DFT results

According to r²SCAN, the (001) face of In₄Ni₃ in C2/m, monoclinic (4.9 Å film) has a mean distance to the nearest neighbour of 2.542 Å, a distance between the film's outermost nuclei of 2.977 Å and a shortest distance between two atoms of 2.498 Å. At the r²SCAN level, the (101̄1) face of Au₂CTi₂ in R3̄m, rhombohedral (7.9 Å film) shows a mean distance to the nearest neighbour of 2.355 Å, a distance between the film's outermost nuclei of 6.834 Å and a shortest distance between two atoms of 2.051 Å. At the r²SCAN level, the (101̄1) face of Cu₃Ir₂ in R3̄m, rhombohedral (6.9 Å film) shows a mean distance to the nearest neighbour of 2.478 Å, a distance between the film's outermost nuclei of 5.827 Å and a shortest distance between two atoms of 2.438 Å. According to HSE, the (112̄0) face of BaCu₂Se₂ in P3̄m1, trigonal (8.3 Å film) has a mean distance to the nearest neighbour of 2.575 Å, a distance between the film's outermost nuclei of 6.602 Å and a shortest distance between two atoms of 2.379 Å. According to GGA-PBEsol, the (0001) face of MgNi₃ in P6₃/mmc, hexagonal (8.2 Å film) has a mean distance to the nearest neighbour of 2.457 Å, a distance between the film's outermost nuclei of 6.649 Å and a shortest distance between two atoms of 2.423 Å. According to r²SCAN, the (100) face of Ge₂OSc₄ in I4/mmm, tetragonal (4.1 Å film) has a mean distance to the nearest neighbour of 2.410 Å, a distance between the film's outermost nuclei of 2.377 Å and a shortest distance between two atoms of 2.075 Å. According to GGA-PBEsol, a (100) film of TiIrAl2 (about 8 Å thick, with Pt for the outermost Al) has a mean distance to the nearest neighbour of 2.514 Å, a height between the outermost atoms of 6.067 Å and a distance from a replaced site to the nearest atom of the rest of the film of 2.507 Å. According to GGA-PBEsol, the (112̄0) face of AuK₅P₂ in R3̄m, rhombohedral (13.9 Å film) has a mean distance to the nearest neighbour of 2.910 Å, a distance between the film's outermost nuclei of 12.03 Å and a shortest distance between two atoms of 2.379 Å. At the GGA-PBEsol level, the (101) face of Co₂Sc₃Zn in P4/mmm, tetragonal (11.8 Å film) shows a mean distance to the nearest neighbour of 2.599 Å, a distance between the film's outermost nuclei of 10.48 Å and a shortest distance between two atoms of 2.402 Å. According to r²SCAN, the (100) surface of Au4GaSnSb2 in I4/mmm (8.4 Å film) has a mean distance to the nearest neighbour of 2.726 Å, a distance between the film's outermost nuclei of 5.806 Å and a shortest distance between two atoms of 2.639 Å. At the r²SCAN level, the (10-11) surface of Y4SeS2 in R-3m (16.6 Å film) shows a mean distance to the nearest neighbour of 2.716 Å, a distance between the film's outermost nuclei of 16.22 Å and a shortest distance between two atoms of 2.613 Å. At the r²SCAN level, the (100) surface of SrMgPt2Sn in I-4m2 (6.5 Å film) shows a mean distance to the nearest neighbour of 2.748 Å, a distance between the film's outermost nuclei of 4.468 Å and a shortest distance between two atoms of 2.600 Å. At the GGA-PBEsol level, the (112̄0) face of C₂NbV₂ in R3̄m, rhombohedral (10.5 Å film) shows a mean distance to the nearest neighbour of 2.002 Å, a distance between the film's outermost nuclei of 9.014 Å and a shortest distance between two atoms of 1.898 Å. According to GGA-PBEsol, a (110)-cut slab of AlCuNiTi (about 8 Å thick, with Ir for the outermost Al) has a mean distance to the nearest neighbour of 2.457 Å, a height between the outermost atoms of 7.357 Å and a distance from a replaced site to the nearest atom of the rest of the film of 2.575 Å. At the r²SCAN level, the (100) face of Cr₄Mo in I4/m, tetragonal (6.5 Å film) shows a mean distance to the nearest neighbour of 2.374 Å, a distance between the film's outermost nuclei of 5.262 Å and a shortest distance between two atoms of 2.271 Å. According to r²SCAN, the (110) face of PdTa in P4/nmm, tetragonal (9.3 Å film) has a mean distance to the nearest neighbour of 2.624 Å, a distance between the film's outermost nuclei of 6.961 Å and a shortest distance between two atoms of 2.618 Å. According to r²SCAN, the (110) face of MoRu₂Si in P4/mmm, tetragonal (8.1 Å film) has a mean distance to the nearest neighbour of 2.487 Å, a distance between the film's outermost nuclei of 6.382 Å and a shortest distance between two atoms of 2.401 Å. According to r²SCAN, the (101) face of Rh₅SiZn₄ in P4/mmm, tetragonal (5.8 Å film) has a mean distance to the nearest neighbour of 2.464 Å, a distance between the film's outermost nuclei of 5.554 Å and a shortest distance between two atoms of 2.296 Å. At the r2SCAN+rVV10 level, a two-dimensional crystal of BiGeSbTe₄ in Pm, monoclinic (1 layer) shows a mean distance to the nearest neighbour of 2.948 Å, a height between the outermost atoms of 11.24 Å, a lattice constant a of 4.257 Å and a lattice constant b of 7.371 Å. At the HSE level, the (100) face of ordered Cd₀.₅Hg₀.₅S in Pna2₁, orthorhombic (14.3 Å film) shows a mean distance to the nearest neighbour of 2.499 Å, a distance between the film's outermost nuclei of 12.45 Å and a shortest distance between two atoms of 2.410 Å. According to r²SCAN, the (100) face of NTiV₂ in P4/nmm, tetragonal (7.5 Å film) has a mean distance to the nearest neighbour of 2.085 Å, a distance between the film's outermost nuclei of 5.933 Å and a shortest distance between two atoms of 1.869 Å. According to r²SCAN, the (110) face of CuIrTi₄ in P4/mmm, tetragonal (6.4 Å film) has a mean distance to the nearest neighbour of 2.580 Å, a distance between the film's outermost nuclei of 4.415 Å and a shortest distance between two atoms of 2.568 Å. According to r²SCAN, the (110) face of ordered RuGe₀.₂₅Si₀.₇₅ in P4/mmm, tetragonal (8.3 Å film) has a mean distance to the nearest neighbour of 2.480 Å, a distance between the film's outermost nuclei of 6.848 Å and a shortest distance between two atoms of 2.422 Å. At the r²SCAN level, the (101) face of AgCoTi₄ in P4/mmm, tetragonal (11.3 Å film) shows a mean distance to the nearest neighbour of 2.636 Å, a distance between the film's outermost nuclei of 10.34 Å and a shortest distance between two atoms of 2.364 Å.